{"compound": "monoclinic HfO2", "system": "N–Li complex (N(O)–Li(i))", "method": "r²SCAN", "remark": "N_O–Li_i(+5) may not be converged", "binding energy Eb (energy released on pairing) for (N(O)–Li(i))^{5+} formed from N(O)^{4+} + Li(i)^{+} [eV]": -0.35}